Computed values

Formula; Space group; Case; Method; Median mean free path of heat carriers [nm]; Median phonon group velocity (heat-carrying modes) [km s⁻¹]; Median relaxation time of heat-carrying phonons [ps]
MnSnP2O8; P2_1/m; calculated at 300 K; r²SCAN+U; 46; 2.8; 15
VCr2InO6; R3; calculated at 600 K; r²SCAN+U; 37; 3.7; 8.3